Calculated properties

Cs₂MnCl₄Br₂ (space group I4/mmm)
functional: r2SCAN
remark: doubtful
hole conductivity effective mass (directional harmonic mean): 1.613 m_0

LaBiO₂Cl₂ (space group P4mm)
functional: r2SCAN-L
remark: doubtful
hole conductivity effective mass (directional harmonic mean): 1.874 m_0

GaAlS₃ (space group Cc)
functional: PBEsol
hole conductivity effective mass (directional harmonic mean): 1.226 m_0
Hill-averaged shear modulus G_H: 23.92 GPa
Young's modulus E in the Hill approximation: 58.07 GPa
Poisson's ratio from the Hill-averaged bulk and shear moduli: 0.214
v_L (polycrystal): 4.679 km/s

BiSbS₂O₆F₂ (space group Pm)
functional: PBEsol
remark: doubtful
hole conductivity effective mass (directional harmonic mean): 2.069 m_0

MgBiS₂I (space group C2/m)
functional: r2SCAN+D3(BJ)-ATM
hole conductivity effective mass (directional harmonic mean): 0.807 m_0

ordered Mg₀.₄Cd₀.₄Zn₀.₂Se (space group Imm2)
functional: r2SCAN+rVV10
hole conductivity effective mass (directional harmonic mean): 0.680 m_0

YScInN₃ (space group Imm2)
functional: mBEEF
remark: doubtful
hole conductivity effective mass (directional harmonic mean): 0.638 m_0

YAl₂GaN₄ (space group Pm)
functional: r2SCAN
hole conductivity effective mass (directional harmonic mean): 2.307 m_0

Cd₂PbS₂Te (space group P3m1)
functional: PBEsol
hole conductivity effective mass (directional harmonic mean): 0.292 m_0

SrZn₂P₂ (space group P-3m1), at p = 3 GPa
functional: r2SCAN
hole conductivity effective mass (directional harmonic mean): 0.239 m_0

RbZnAlBr₆ (space group P312)
functional: r2SCAN+D3(BJ)+SOC
remark: doubtful
hole conductivity effective mass (directional harmonic mean): 1.968 m_0

ordered Cs₀.₅Rb₀.₅CaSb (space group P4mm)
functional: LDA
hole conductivity effective mass (directional harmonic mean): 0.800 m_0

ordered MgSn₀.₅Ge₀.₅As₂ (space group I-4)
functional: r2SCAN
hole conductivity effective mass (directional harmonic mean): 0.207 m_0

TiNiSi (space group F-43m)
functional: PBEsol
hole conductivity effective mass (directional harmonic mean): 1.143 m_0
Hill-averaged shear modulus G_H: 100.1 GPa
Young's modulus E in the Hill approximation: 251.2 GPa
elastic constant C11: 288.4 GPa
elastic constant C12: 111.5 GPa

Cd3ZnSeTe3 (space group Cm)
functional: PBEsol
hole conductivity effective mass (directional harmonic mean): 0.136 m_0
Hill-averaged shear modulus G_H: 16.27 GPa
Young's modulus E in the Hill approximation: 43.57 GPa
Poisson's ratio from the Hill-averaged bulk and shear moduli: 0.339
v_L (polycrystal): 3.396 km/s

Tl2CdZnF6 (space group Fm-3m)
functional: PBEsol
remark: doubtful
hole conductivity effective mass (directional harmonic mean): 1.447 m_0

ordered NbOI₀.₅Br₁.₅ (space group P1)
functional: HSE06+D3(BJ)
remark: doubtful
hole conductivity effective mass (directional harmonic mean): 7.446 m_0

Lu₃AlC₂F₄ (space group Cm)
functional: r2SCAN
remark: doubtful
hole conductivity effective mass (directional harmonic mean): 0.999 m_0

LuInOSe₂ (space group P4/nmm)
functional: r2SCAN
remark: doubtful
hole conductivity effective mass (directional harmonic mean): 0.812 m_0

Pb2NiF6 (space group P-3)
functional: HSE06
hole conductivity effective mass (directional harmonic mean): 2.250 m_0
maximum spin magnetic moment on a single atom: 1.803 μ_B

Sr5S4Se (space group C2/m)
functional: PBEsol
hole conductivity effective mass (directional harmonic mean): 0.488 m_0
Hill-averaged shear modulus G_H: 33.36 GPa
Young's modulus E in the Hill approximation: 82.28 GPa
Poisson's ratio from the Hill-averaged bulk and shear moduli: 0.233
v_L (polycrystal): 4.934 km/s

ordered In₀.₄Ga₀.₂Al₀.₄P (space group I-4m2)
functional: PBEsol
hole conductivity effective mass (directional harmonic mean): 0.243 m_0
Hill-averaged shear modulus G_H: 40.48 GPa
Young's modulus E in the Hill approximation: 103.5 GPa
elastic constant C11: 140.4 GPa
elastic constant C12: 33.95 GPa

ordered RbAuSe₀.₅S₁.₅ (space group Amm2)
functional: WC
remark: doubtful
hole conductivity effective mass (directional harmonic mean): 6.022 m_0

FrKBr₂ (space group R-3m)
functional: TASK
remark: doubtful
hole conductivity effective mass (directional harmonic mean): 1.852 m_0

Cd₃In₃P₃SeS₂ (space group Cm)
functional: LDA
hole conductivity effective mass (directional harmonic mean): 0.111 m_0

B₃PAsSb (space group Cm)
functional: PBEsol
hole conductivity effective mass (directional harmonic mean): 0.252 m_0
Hill-averaged shear modulus G_H: 118.9 GPa
Young's modulus E in the Hill approximation: 275.9 GPa
Poisson's ratio from the Hill-averaged bulk and shear moduli: 0.161
H_V (empirical estimate): 17.95 GPa

BeZn4S4Te (space group R3m)
functional: PBEsol
remark: doubtful: the gap is so narrow that the bands may be inverted
hole conductivity effective mass (directional harmonic mean): 0.281 m_0

ordered GaP₀.₂As₀.₈ (space group I-4)
functional: PBEsol
hole conductivity effective mass (directional harmonic mean): 0.100 m_0
Hill-averaged shear modulus G_H: 45.12 GPa
Young's modulus E in the Hill approximation: 112.1 GPa
elastic constant C11: 123.7 GPa
elastic constant C12: 41.98 GPa

SrCa₂NAs (space group P4/mmm)
functional: GLLB-SC
hole conductivity effective mass (directional harmonic mean): 0.355 m_0

BaBiPO₆ (space group P312)
functional: MS-PBEl
remark: doubtful
hole conductivity effective mass (directional harmonic mean): 5.466 m_0

YAlTe₃ (space group P2₁/m)
functional: r2SCAN
remark: doubtful
hole conductivity effective mass (directional harmonic mean): 0.531 m_0

ordered Mg₀.₂₅Cd₀.₂₅Hg₀.₅S (space group Pm)
functional: optB88-vdW
hole conductivity effective mass (directional harmonic mean): 0.268 m_0